DFT results

Within r2SCAN meta-GGA, Zn at the symmetric Σ7 [-111] tilt grain boundary on the (321) plane in bcc Mo (substitutional at the most compressed Mo site, one solute per 0.93 nm²) (remark: this method missed its lab check) is found to have a solute binding energy relative to a substitutional site in bulk Mo, negative if bound of -0.70 eV.